First-principles data

KZn4Sb3O12 (R3) by DFT (r2SCAN) → computed band gap of the nonpolar reference structure 2.04 eV
Ba2B5O9Cl (Pnn2) by DFT (r2SCAN) → computed band gap of the nonpolar reference structure 5.47 eV
Pb₂ZrTiO₆ (P4mm) by DFT (r2SCAN) → computed band gap of the nonpolar reference structure 2.00 eV
beta-BaB₂O₄ by DFT (r2SCAN) → computed band gap of the nonpolar reference structure 5.11 eV
Ca2Cr2O5 (Ima2) by r2SCAN+U → computed band gap of the nonpolar reference structure 0.47 eV
GeNF (Cmc2₁) by r2SCAN+rVV10 → computed band gap of the nonpolar reference structure 1.54 eV
Ca₄PrO(BO₃)₃ (Cm) by DFT (r2SCAN) (remark: 4f levels left out) → computed band gap of the nonpolar reference structure 3.52 eV
Bi4Mn3ScO12 (C2) by r2SCAN+U → computed band gap of the nonpolar reference structure 0.37 eV
NH4Be2(BO3)F2 (R3) by r2SCAN+rVV10 → computed band gap of the nonpolar reference structure 5.02 eV
Cs₂CdV₂O₆Cl₂ (Cm) by DFT (r2SCAN) → computed band gap of the nonpolar reference structure 0.34 eV
NaVO₂F₂ (P2₁) by DFT (r2SCAN) → computed band gap of the nonpolar reference structure 2.35 eV
Bi₂ZnTiO₆ (Cm) by r2SCAN+rVV10 → computed band gap of the nonpolar reference structure 0.64 eV
La₂Fe₂S₅ (Cmc2₁) by DFT (r2SCAN) → computed band gap of the nonpolar reference structure 0.39 eV
C6H3KN2O4 (Cc) by r2SCAN+rVV10 → computed band gap of the nonpolar reference structure 2.65 eV
SrCaMgSbAs (Cmc21) by r2SCAN+rVV10 → computed band gap of the nonpolar reference structure 0.23 eV
ScNbO₄ (Pnc2) by DFT (r2SCAN) → computed band gap of the nonpolar reference structure 3.62 eV